DFT results

Crystal	Symmetry	Theory	Remark	Maximum zone-center phonon frequency (no LO-TO splitting) [1/cm]
orthorhombic ordered Mg<sub>0.5</sub>Zn<sub>0.5</sub>F<sub>2</sub>	Pnc2	r2SCAN meta-GGA	without LO-TO splitting	519